FeCu4 (R-3m)
functional: r²SCAN
average Fe Bader charge: 0.17 e
average Cu Bader charge: -0.04 e

Mg6Zn5Sn (Immm)
functional: r²SCAN
average Mg Bader charge: 1.50 e
average Zn Bader charge: -1.45 e
average Sn Bader charge: -1.74 e

Sb(CH3)(N3)2 (P-1)
functional: r2SCAN+rVV10
average Sb Bader charge: 1.63 e
average C Bader charge: -0.47 e
average N Bader charge: -0.22 e
average H Bader charge: 0.06 e

elpasolite Cs2KScCl6 (Fm-3m)
functional: r2SCAN+rVV10
average Cs Bader charge: 0.89 e
average K Bader charge: 0.84 e
average Sc Bader charge: 2.02 e
average Cl Bader charge: -0.77 e

TlCaInSe3 (Cmcm)
functional: r2SCAN+rVV10
average Tl Bader charge: 0.61 e
average Ca Bader charge: 1.49 e
average In Bader charge: 1.00 e
average Se Bader charge: -1.04 e

Ba8P3NI4 (R-3m)
functional: r2SCAN+rVV10
average Ba Bader charge: 1.35 e
average P Bader charge: -1.87 e
average N Bader charge: -1.91 e
average I Bader charge: -0.81 e

Rb2PbCe2S6 (C2/m)
functional: r2SCAN+rVV10
average Rb Bader charge: 0.82 e
average Pb Bader charge: 1.06 e
average Ce Bader charge: 1.96 e
average S Bader charge: -1.11 e

CsCaVS4 (P21/m)
functional: r2SCAN+rVV10
average Cs Bader charge: 0.84 e
average Ca Bader charge: 1.54 e
average V Bader charge: 1.60 e
average S Bader charge: -1.00 e

Ti6InSb (Amm2)
functional: r²SCAN
average Ti Bader charge: 0.56 e
average In Bader charge: -1.54 e
average Sb Bader charge: -1.81 e

ScPdCuIn (F-43m)
functional: r²SCAN
average Sc Bader charge: 1.58 e
average Pd Bader charge: -1.15 e
average Cu Bader charge: -0.52 e
average In Bader charge: 0.09 e

Sc3MgC4 (Immm)
functional: r²SCAN
average Sc Bader charge: 1.59 e
average Mg Bader charge: 1.57 e
average C Bader charge: -1.49 e

Ba3GeN (C2/m)
functional: r2SCAN+rVV10
average Ba Bader charge: 1.16 e
average Ge Bader charge: -1.65 e
average N Bader charge: -1.84 e

YAu6In2 (C2/m)
functional: r²SCAN
average Y Bader charge: 1.81 e
average Au Bader charge: -0.57 e
average In Bader charge: 0.79 e

Tl3MnCl6 (P-1)
functional: r2SCAN+U+rVV10
average Tl Bader charge: 0.86 e
average Mn Bader charge: 1.46 e
average Cl Bader charge: -0.67 e

MnCl2 (P-3m1)
functional: r2SCAN+U+rVV10
average Mn Bader charge: 1.45 e
average Cl Bader charge: -0.73 e

Sb4O2S3 (P-1)
functional: r2SCAN+rVV10
average Sb Bader charge: 1.29 e
average O Bader charge: -1.27 e
average S Bader charge: -0.88 e

CaAg2Ge (Cmc21)
functional: r²SCAN
average Ca Bader charge: 1.41 e
average Ag Bader charge: -0.41 e
average Ge Bader charge: -0.58 e

LaPtTe (C2/m)
functional: r2SCAN+rVV10
average La Bader charge: 1.68 e
average Pt Bader charge: -0.99 e
average Te Bader charge: -0.69 e

Ca3Ag7Ga4 (C2/m)
functional: r²SCAN
average Ca Bader charge: 1.41 e
average Ag Bader charge: -0.52 e
average Ga Bader charge: -0.15 e

YTaFe (P4/nmm)
functional: r²SCAN
average Y Bader charge: 1.42 e
average Ta Bader charge: 0.39 e
average Fe Bader charge: -1.80 e

YZn6Ga2 (P4/mmm)
functional: r²SCAN
average Y Bader charge: 1.63 e
average Zn Bader charge: -0.05 e
average Ga Bader charge: -0.67 e

Ta2Nb (I4/mmm)
functional: r²SCAN
average Ta Bader charge: -0.05 e
average Nb Bader charge: 0.10 e

NiFe2(PO4)2 (P21/c)
functional: r2SCAN+U
average Ni Bader charge: 1.38 e
average Fe Bader charge: 1.54 e
average P Bader charge: 3.86 e
average O Bader charge: -1.52 e

BaNb2Xe5F22 (Fmmm)
functional: r²SCAN
average Ba Bader charge: 1.82 e
average Nb Bader charge: 3.16 e
average Xe Bader charge: 1.26 e
average F Bader charge: -0.66 e